Formula, Symmetry, Case, Theory, Remark, Result
gaseous SiFClBrI⁻, -, "doublet, anion of: bromochlorofluoroiodosilane", ωB97X-D3(BJ), -, angle subtended at Si by Br and I 152 degrees; angle subtended at Si by Cl and F 102 degrees; angle subtended at Si by Cl and I 101 degrees; angle subtended at Si by F and I 96 degrees
gas-phase DEA reaction PbOCl₂ + e⁻ → PbCl₂ + O⁻, -, -, r2SCAN-D4//ωB97X-D3(BJ), not checked against measurements, thermodynamic threshold (T = 0 K) -0.41 eV
"wurtzite AlN with 8.33% Y on the cation sublattice, the Y atoms occupying only every other basal plane", -, "no applied stress or strain, modeled with an Al₄₄Y₄N₄₈ cell", DFT-r2SCAN, the same calculation in r2SCAN+rVV10 missed its lab check, k_t² 7.4 %
"Si₃N₄ (amorphous, 4.3 NH₂ + 4.3 NH per nm²)", -, "intact adsorbed HNMe2, areal coverage of 0.86 per square nanometer", r2SCAN on r2SCAN+rVV10 geometries, "one small patch, and a learned potential made the glass; the surface is metastable, as it has a lower form", ΔE_vac (adsorbate-covered minus adsorbate-free surface) -0.31 eV
trigonal Ta₂N, P-31m, interstitial aluminum (Alᵢ), DFT-r2SCAN, not checked against measurements; it pushes an atom of N off its site, E_sol(Al) vs. bulk Al 6.21 eV
"amorphous multicomponent oxide with In, Ga and Zn cations in a mole ratio of 1:3:6", -, "O atom (bonded to 1 Ga and 3 Zn; 3.73 Å from the defect) at an O vacancy (charge +2; the missing O was bonded to 1 Ga and 3 Zn; nearest metals Zn at 2.1 Å, Ga at 2.3 Å, Zn at 2.5 Å, Zn at 2.6 Å and Zn at 3.1 Å)", DFT-r2SCAN, such values missed their lab check; a learned potential made the glass; includes a lasting rearrangement of the glass, ¹⁷O quadrupole coupling C_Q (eQV_zz/h) 4.89 MHz; quadrupolar asymmetry parameter ηQ 0.13
"InGaZnO₄ (amorphous, low density, 5.53 g/cm³)", -, "mean spectrum of 8 random O atoms, quenched, defect-free, sample ID 4, 1 eV broadening applied, energy calibrant: measured ZnO peak", r2SCAN with a full core hole, not checked against measurements; a learned potential made the glass, oxygen K-edge photoabsorption cross section at peak 1 of 2 0.90 Mb; oxygen K-edge photoabsorption cross section at peak 2 of 2 0.82 Mb
bare monoclinic HfO2(-111), -, "surface Hf atom (bonded to 6 O, and to Xe of the adsorbate; 1.2 Å below the adsorbate-free surface's top heavy atom) beside reacted XeF2 (split into Xe (on Hf) and 2 × F (on Hf)), coverage 0.76 per nm²", r2SCAN+rVV10, other products may be lower, shortest Hf–O bond length 1.98 angstrom; longest Hf–O bond length 2.27 angstrom; bond length between surface Hf and adsorbate Xe 3.29 angstrom
ZrO₂ in the amorphous state, -, "reaction Zr-O + H2 → Zr-H + H-O of one molecule with one Zr-O bond, single site chosen for a low-energy product: bond length 2.16 Å, Zr under attack bound to 6 O, departing O bound to 3 Zr with angles of 101° and 102° to that bond", r2SCAN on r2SCAN+rVV10 geometries, not checked against measurements; a learned potential made the glass; other bonds change too; the search is unsure in glasses with a metal; includes a lasting rearrangement of the glass, relative energy ΔE of the reactant complex (free gas + empty glass = 0) 1.19 eV
the gas-phase ligand exchange Ir(acac)(CO)2 + Al(CH3)3 → Ir(CH3)(CO)2 + Al(acac)(CH3)2, -, acac: acetylacetonate, ωB97M-V//ωB97X-D3(BJ), -, Eckart transmission coefficient for the highest-energy transition state at 100 °C 1; Eckart transmission coefficient for the highest-energy transition state at 200 °C 1; Eckart transmission coefficient for the highest-energy transition state at 300 °C 1; Eckart transmission coefficient for the highest-energy transition state at 400 °C 1
(0001) slab in vacuum with 6 cation layers cleaved from bulk wurtzite AlN (space group P6_3mc), -, clean surface, r2SCAN+rVV10, not checked against measurements; it may have no barrier to the lower form; only metastable, average Bader charge per cation in cation layer 1 from the P+ surface 2.10 e; average Bader charge per cation in cation layer 2 from the P+ surface 2.42 e; average Bader charge per cation in cation layer 3 from the P+ surface 2.42 e; average Bader charge per cation in cation layer 4 from the P+ surface 2.42 e; average Bader charge per cation in cation layer 5 from the P+ surface 2.42 e; average Bader charge per cation in cation layer 6 from the P+ surface 2.42 e
neutral F atom interacting with a neutral Lu atom in vacuum, -, "lowest electronic state found, classical scattering, repulsive part of the potential, vs. center-of-mass energy", scalar-relativistic MP2, not checked against measurements, diffusion cross section at 100 eV 2.85 Å²; diffusion cross section at 300 eV 1.77 Å²; diffusion cross section at 1000 eV 0.946 Å²; diffusion cross section at 3000 eV 0.467 Å²
a-SiO₂/a-InGaZnO₄ interface with a nearby oxygen vacancy, -, "d = 5.6 Å from interface 1 into a-SiO₂, local coordination 2 × Si", TASK, one site in one model; shallow levels aren't counted, stable charge state at the VBM of amorphous InGaZnO₄ 2 e; stable charge q with the Fermi energy at the amorphous InGaZnO₄ conduction-band edge 1 e
bare (111)-oriented rhodium surface, -, "Ru atom (bonded to 7 C, and to 3 Rh of the surface) of intact adsorbed Ru(EtCp)2, areal coverage of 1.01 per square nanometer", r2SCAN ΔSCF on r2SCAN+rVV10 geometries, "its lab check passed, but had no case like this; partly dissociated, with a bond stretched by over 18%; its calibration, in a metal, may not carry over; less sure for a transition metal in a compound", "binding energy of the Ru 3d5/2 photoemission line (zero at the Fermi level, calibrated using one measured line) 279.88 eV"
"amorphous multicomponent oxide with In, Ga and Zn cations in a mole ratio of 2:1:2", -, "Zn atom (bonded to 4 O at 1.88 to 2.04 Å), non-defective cell, melt-quench realization 2", LAK on r2SCAN geometries, such values missed their lab check; a learned potential made the glass, ⁶⁷Zn NMR quadrupolar coupling parameter C_Q -22.5 MHz
the coincidence interface of NiAl(110) with Ta-terminated WC-type TaN(0001), -, "matched at 13:20 surface cells, rotated by 16.1°, TaN strained by 1.5% and -0.6%", DFT-PBEsol, the same calculation in r2SCAN missed its lab check; an idealized interface, thermodynamic work of adhesion 4.25 J m-2